[PBE0-D3(BJ)//ωB97X-D3(BJ)] gaseous RhF4, name: rhodium tetrafluoride: doublet–quartet electronic energy gap (E_D − E_Q) = 0.73 eV
[PBE0-D3(BJ)//ωB97X-D3(BJ)] gaseous ReO(NH2)⁺, quartet, cation of: amidooxorhenium: doublet–quartet electronic energy gap (E_D − E_Q) = 0.49 eV